## (11-20) CsBiSTe surface (No. 160), 8.7 Å film
r2SCAN+D4 results
IP: 4.20 eV

## ZnMoN2 (P63/mmc), (11-20) surface, 7.2 Å film
r2SCAN+rVV10 results
IP: 4.06 eV

## (111) antifluorite Mg<sub>2</sub>C surface, 9.4 Å film
SCAN results
IP: 3.03 eV

## (010) K<sub>2</sub>CuNbSe<sub>4</sub> surface (No. 70), 13.4 Å film
PBEsol results
IP: 4.60 eV

## (11-20) ZrGe<sub>2</sub>O<sub>6</sub> surface (No. 162), 9.8 Å film
r2SCAN results
IP: 7.85 eV

## Tl5Br4I (I4/mmm), (110) surface, 6.6 Å film
HSE06 results
IP: 5.63 eV

## YTaO4 (Pmn21), (100) surface, 5.3 Å film
PBEsol results
IP: 6.11 eV

## (100) theta-Al<sub>2</sub>O<sub>3</sub> surface, 17.2 Å film
LDA results
IP: 7.07 eV

## MgCd2STe2 (P3m1), (11-20) surface, 4.4 Å film
HSE06 results
IP: 6.34 eV

## (100) Zn<sub>2</sub>AlNO<sub>2</sub> surface (No. 36), 9.5 Å film
PBEsol results
IP: 5.76 eV

## (010) Sc<sub>4</sub>N<sub>2</sub>Se<sub>3</sub> surface (No. 12), 3.7 Å film
PBEsol results
IP: 6.03 eV

## (100) Rb<sub>2</sub>CdSnTe<sub>4</sub> surface (No. 121), 4.4 Å film
r2SCAN results
IP: 5.46 eV

## (100) K<sub>2</sub>CdGeSe<sub>4</sub> surface (No. 121), 11.9 Å film
HSE06 results
IP: 6.27 eV

## (100) Sr<sub>2</sub>MnTeO<sub>6</sub> surface (No. 87), 5.6 Å film
r2SCAN results
remark: not the ground state
IP: 5.33 eV

## MgH2OCl2 (Pnma), (100) surface, 8.8 Å film
HSE06 results
IP: 8.24 eV

## (110) AgBO<sub>2</sub> surface (No. 122), 11.5 Å film
TASK results
IP: 5.54 eV

## (100) BaSrCdAs<sub>2</sub> surface (No. 36), 9.0 Å film
r2SCAN+D3(BJ)-ATM results
IP: 3.71 eV

## (010) Ga<sub>5</sub>PAs<sub>2</sub>Sb<sub>2</sub> surface (No. 8), 8.2 Å film
LDA results
IP: 5.07 eV

## (11-20) SrZnO<sub>2</sub> surface (No. 166), 5.7 Å film
PBEsol results
IP: 4.39 eV

## (010) Cd<sub>3</sub>S<sub>2</sub>Se surface (No. 9), 10.9 Å film
BLYP+D3 results
IP: 5.54 eV

## KTlO2 (R-3m), (11-20) surface, 6.9 Å film
PBEsol results
IP: 4.77 eV

## YMoN3 (C2/c), (001) surface, 5.8 Å film
r2SCAN results
IP: 5.40 eV

## (10-11) LiSnAs surface (No. 166), 7.2 Å film
GAM results
IP: 3.60 eV

## (11-20) Mg<sub>2</sub>PbS<sub>3</sub> surface (No. 164), 9.5 Å film
HISS results
IP: 5.10 eV

## Ca<sub>2</sub>PbBr<sub>6</sub> (No. 12), atomically thin sheet, 1 layer
LDA results
IP: 7.53 eV

## (10-10) KCoCl<sub>3</sub> surface (No. 194), 17.7 Å film
HSE06 results
IP: 6.70 eV

## (001) MgMnF<sub>4</sub> surface (No. 15), 3.6 Å film
vdW-DF2 results
IP: 6.34 eV

## Mo3S2SeTe3 (Cm), sheet, 1 layer
r2SCAN+rVV10+SOC results
remark: doubtful
IP: 5.58 eV

## (10-10) K<sub>2</sub>HfH<sub>6</sub> surface (No. 189), 5.4 Å film
PBEsol results
IP: 3.80 eV

## (11-20) RbLiTeCl<sub>6</sub> surface (No. 149), 9.9 Å film
HSE06 results
IP: 7.30 eV

## (11-20) KLiS surface (No. 194), 10.4 Å film
BEEF-vdW results
IP: 4.50 eV

## YSiTe<sub>3</sub> (No. 162), atomically thin sheet, 2 layers
v2-sregTM results
IP: 5.83 eV